DFT results

formula & case & functional & remark & ¹⁷O C_Q [MHz] \\
\hline
amorphous InGaZnO4 (cooled at 270 K/ps) & O atom (bonded to 2 In and 1 Zn at 1.89 to 2.05 Å), defect-free, quenched sample 2 & HSE06 on r2SCAN geometries & such values missed their lab check; a learned potential made the glass & 5.88 \\